DFT results

BCl3 on amorphous Si2N2O with NH2, OH and NH surface densities of 1.7, 3.4 and 3.4 nm⁻², adsorbed as the whole molecule, 0.85 per square nanometre by RPBE-D3//r²SCAN+rVV10 (remark: not checked against measurements; one small patch, and a learned potential made the glass; the surface is metastable, as it has a lower form; a bond of the surface opens) → adsorption energy E_ads (negative = exothermic) -1.27 eV
SiMe3Cl adsorbed on α-quartz SiO2(0001) with 9.7 geminal silanols per nm², adsorbed as the whole molecule, 0.70 per square nanometre by RPBE-D3//r²SCAN+rVV10 (remark: the same calculation in r2SCAN+rVV10 missed its lab check) → adsorption energy E_ads (negative = exothermic) -0.33 eV
Si(OEt)4 adsorbed on 4H-SiC(0001), with one OH on each top Si atom, coverage 0.56 per nm², intact by rev-vdW-DF2//r²SCAN+rVV10 (remark: not checked against measurements; an idealized termination) → adsorption energy E_ads (negative = exothermic) -0.79 eV
ZrCl4 adsorbed on fluorinated β-Ga2O3(010), with 2.9 terminal F and 8.7 bridging F per nm², coverage 0.73 per nm², intact by rev-vdW-DF2//r²SCAN+rVV10 (remark: not checked against measurements; the surface is metastable, as it has a lower form; a bond of the surface opens) → adsorption energy E_ads (negative = exothermic) -1.68 eV
TiCl3 adsorbed on Al-terminated Al3Ti(110) by optB88-vdW//rev-vdW-DF2 (remark: the same calculation in rev-vdW-DF2 missed its lab check) → E_ads (negative if bound) -2.62 eV, formation energy relative to Ti(s), HCl(g) and H2(g) -5.53 eV
AlH2(CH3) adsorbed on Al-terminated Al3Ta(110) by optB88-vdW//rev-vdW-DF2 (remark: the same calculation in rev-vdW-DF2 missed its lab check) → E_ads (negative if bound) -2.13 eV, formation energy relative to Al(s), CH4(g) and H2(g) -0.72 eV
CO adsorbed on Al/Rh-terminated RhAl(110) by optB88-vdW//rev-vdW-DF2 (remark: the same calculation in rev-vdW-DF2 missed its lab check) → E_ads (negative if bound) -1.81 eV, ΔE_form with CH4, H2O and H2 gases as the energy reference 0.82 eV
InMe3 adsorbed on chlorinated rutile TiO2(110), with 2.6 terminal Cl and 2.6 bridging Cl per nm², adsorbed as the whole molecule, 0.87 per square nanometre by r²SCAN+rVV10 (remark: not checked against measurements; partly dissociated, with a bond stretched by over 18%; depends on the slab's thickness; at best metastable, as a reacted form is lower in r2SCAN+rVV10) → adsorption energy E_ads (negative = exothermic) -1.35 eV
H2O on (111)-oriented diamond with a single hydrogen atom bonded to every surface carbon, adsorbed as the whole molecule, 1.14 per square nanometre by RPBE-D3//r²SCAN+rVV10 (remark: not checked against measurements) → adsorption energy E_ads (negative = exothermic) -0.13 eV
C2H6 surface species on a Mo5Si3(110) slab with silicon termination by r²SCAN+rVV10//rev-vdW-DF2 (remark: the same calculation in rev-vdW-DF2 missed its lab check) → E_ads (negative if bound) -0.26 eV, formation energy relative to CH4(g) and H2(g) 0.54 eV
TiCl4 on clean Rh(111), adsorbed as the whole molecule, 1.01 per square nanometre by vdW-DF2 (remark: the same calculation in r2SCAN+rVV10 missed its lab check) → adsorption energy E_ads (negative = exothermic) -1.36 eV
BH2OC(CF3)(CHC(CF3)(O)) surface species on Ru(0001) by rev-vdW-DF2 (remark: this method missed its lab check) → E_ads (negative if bound) -3.19 eV, ΔE_form against gas-phase BH3, H2O, CH4, HF and H2 5.00 eV
MoOCl4 adsorbed on the Mo(110) surface precovered with 10.7 × 10^14 O atoms/cm², surface cell area 1.12 nm² by RPBE//rev-vdW-DF2 (remark: the same calculation in rev-vdW-DF2 missed its lab check on clean surfaces; the layer rearranges into a higher form than its reference, and a lower one may exist; a pose with a barely broken bond is lower; an adsorbed state may be short-lived; it may split as it lands; the layer has a lower arrangement that the search missed) → E_ads (negative if bound) -0.52 eV, change in adsorption energy relative to the clean surface (positive = weaker binding) 3.36 eV
SiH3Cl on the Si(100)-(2×1):Cl surface, one Cl on every dimer atom, adsorbed as the whole molecule, 0.85 per square nanometre by RPBE-D3//r²SCAN+rVV10 (remark: not checked against measurements) → adsorption energy E_ads (negative = exothermic) -0.19 eV
SiMe3(OH) adsorbed on bare cubic TaN(100), distorted, adsorbed as the whole molecule, 0.65 per square nanometre by vdW-DF2 (remark: the same calculation in r2SCAN+rVV10 missed its lab check; the thin slab distorts; the surface is metastable, as it has a lower form; at best metastable, as a reacted form is lower in r2SCAN+rVV10) → adsorption energy E_ads (negative = exothermic) -1.12 eV
EtI adsorbed on Co(0001), with a full layer of H in fcc hollows, adsorbed as the whole molecule, 1.19 per square nanometre by vdW-DF2 (remark: not checked against measurements) → adsorption energy E_ads (negative = exothermic) -0.37 eV